La2ScAlO6 (space group P-6m2, No. 187)
functional: GGA-PBEsol
frequency of the lowest Γ-point optical mode (negative values denote imaginary frequencies): -28.75 cm^-1

InBN2 (space group R3m, No. 160)
functional: PET-OMat-S (machine-learned potential)
frequency of the lowest Γ-point optical mode (negative values denote imaginary frequencies): 160.5 cm^-1

NiBi2SnO6 (space group R3)
functional: SevenNet-0 (machine-learned potential)
frequency of the lowest Γ-point optical mode (negative values denote imaginary frequencies): 76.79 cm^-1

wurtzite aluminum antimonide, ε_biax = -1.5% in the (10-10) plane
functional: GGA-PBEsol
frequency of the lowest Γ-point optical mode (negative values denote imaginary frequencies): 39.32 cm^-1

zinc-blende beryllium oxide, ε_biax = +1.6% in the (111) plane
functional: GGA-PBE
frequency of the lowest Γ-point optical mode (negative values denote imaginary frequencies): 650.1 cm^-1
one-third of the trace of the high-frequency dielectric tensor: 3.116
observed: unstrained BeO (P63mc): electronic permittivity 2.95 (square of refractive index)

InScO3 (space group C2/m, No. 12)
functional: SevenNet-0 (machine-learned potential)
frequency of the lowest Γ-point optical mode (negative values denote imaginary frequencies): 47.40 cm^-1

Ce2ZrS6 (space group P-3m1, No. 164)
functional: GGA-PBEsol
frequency of the lowest Γ-point optical mode (negative values denote imaginary frequencies): 46.71 cm^-1

t-tellurium, ε_biax = +0.8% in the (0001) plane
functional: PBE+D3
frequency of the lowest Γ-point optical mode (negative values denote imaginary frequencies): 79.49 cm^-1

Cu3Ga (space group Pm-3m, No. 221), same cell size and shape as Ni3Ga
functional: LDA
frequency of the lowest Γ-point optical mode (negative values denote imaginary frequencies): 195.8 cm^-1

HfAl (space group P-6m2), on the lattice of TiAl
functional: PET-OMat-S (machine-learned potential)
frequency of the lowest Γ-point optical mode (negative values denote imaginary frequencies): 211.1 cm^-1

Nb2TiVO8 (space group Cm, No. 8)
functional: MACE-MPA-0 (machine-learned potential)
frequency of the lowest Γ-point optical mode (negative values denote imaginary frequencies): -123.5 cm^-1

Pt6PbSb (space group P4/mmm, No. 123)
functional: MACE-MPA-0 (machine-learned potential)
frequency of the lowest Γ-point optical mode (negative values denote imaginary frequencies): 47.76 cm^-1

YAg2P2 (space group I4/mmm, No. 139)
functional: GGA-PBE
frequency of the lowest Γ-point optical mode (negative values denote imaginary frequencies): 41.00 cm^-1

MnCo3PbSn3 (space group R3)
functional: MACE-MPA-0 (machine-learned potential)
frequency of the lowest Γ-point optical mode (negative values denote imaginary frequencies): 69.07 cm^-1

ZnO (zinc oxide)
functional: PBEsol+D3(BJ)
frequency of the lowest Γ-point optical mode (negative values denote imaginary frequencies): 85.32 cm^-1

ordered Sc0.5In0.5N (space group P-6m2, No. 187), +3.6% [0001] uniaxial strain
functional: PET-OMat-S (machine-learned potential)
frequency of the lowest Γ-point optical mode (negative values denote imaginary frequencies): -142.0 cm^-1